First-principles data

* In2Co3Ta (P4/mmm, No. 123): r2SCAN computed band-gap energy (incl. SOC) 0.00 eV
* CoAuS2 (P63/mmc): r2SCAN C11 173 GPa, C12 56.4 GPa, C13 71.8 GPa, C33 368 GPa, C44 25.1 GPa
* CeU3Np2S6 (C2/m): r2SCAN magnetic moment at the Ce site 0.95 Bohr magnetons, magnetic moment at the Np site 3.68 Bohr magnetons
* CdNaRb2Cl5 (Cmc21, No. 36): r2SCAN+rVV10 electron band mass 0.52 m_0
* rhodium diarsenide (P21/c, No. 14): r2SCAN ΔEf -0.57 eV/atom
* Ba5SrAs4 (Immm): HSE06 computed VBM–CBM gap 0.24 eV
* VGa2AgO6 (C2/c, No. 15): r2SCAN average Bader volume per Ag atom 20.4 Å^3, average Bader volume per Ga atom 8.1 Å^3, average Bader volume per V atom 7.5 Å^3, average Bader volume per O atom 15.2 Å^3
* MgLaCa2 (P4mm, No. 99): r2SCAN imaginary part of the dielectric constant due to interband transitions at 3 eV 5.0, imaginary part of the dielectric constant due to interband transitions at 5 eV 2.7